Within HSE06@PBE, the Oᵢ[0] defect in InGa₂P₃ (space group P3m1, no. 156) (cell size N_atoms = 24) is found to have a calculated maximum gap around the Fermi energy of 1.755 eV and a calculated HOMO-LUMO gap of 1.755 eV.

Experiment gives Mo (bcc, Im-3m) a mean surface energy of 2.2 J/m². The (110) surface of Mo (space group Im3̄m, no. 229) (8.9 Å thin film) was studied in CHGNet 0.3.0 (machine-learned potential), where its surface energy σ equals 1.93 J/m^2.